First-principles data

Q: What does r²SCAN+rVV10 give for CF4 on the (111) face of fluorinated bixbyite In2O3 with 3.4 bridging F/nm² (0.56 intact molecules per nm²)?
A: The minimum nonbonded F(ads)···In(surf) distance is 2.86 Å and the largest change in d(C–F) from the free to the adsorbed molecule is -0.017 Å.